According to DFT (r2SCAN), WSe$_{3}$ in P4/ncc has a mass per unit volume of 5.806 g/cc, an average nearest-neighbor distance of 2.350 angstrom, a unit cell dimension a of 6.193 angstrom, a length of lattice vector c of 12.55 angstrom and a mean first-shell distance ⟨R⟩ for the Se site of 2.416 angstrom.